First-principles data

With r2SCAN on HSE06 geometries, we obtain for the Ba(Hf)–Nb(Hf) pair in monoclinic hafnium dioxide [P21/c] (charge 0, spin 1/2, about C1 symmetry, nucleus: O with 1 O at 2.04 Å and 4 Hf at 2.13 to 2.77 Å, with the most spin) (remark: this charge is never the stable one; in a test radical the isotropic part was over 25% off the all-electron value) a ¹⁷O isotropic hyperfine coupling constant of -108 MHz and an electron–nuclear dipolar coupling constant T for ¹⁷O (A∥ = A_iso + 2T) of -84.4 MHz.